Computed values

| Crystal | Space group | Case | Functional | Remark | Result |
|---|---|---|---|---|---|
| ordered Ta0.5Nb0.5P | Pc | Pc order with 75% unlike pairs | LAK | doubtful: it includes the strain energy of another functional's geometry | ΔE vs. C2 order 0.147 meV atom⁻¹ |
| ScNbC2 | R-3m | -0.5% biaxial strain in the (0001) plane | vdW-DF-C09 | - | total DOS at the Fermi energy 0.159 states/eV per atom; mean Fermi speed 5.556 10⁵ m/s |
| ordered GeSe0.5Te0.5 | P3m1 | +1.5% uniaxial strain along [11-20] | DFT (PBEsol) | - | calculated band gap E_g 0.2 eV |
| InAlO3 | I4/mcm | - | DFT-LDA | - | CBM effective mass 0.23 m0 |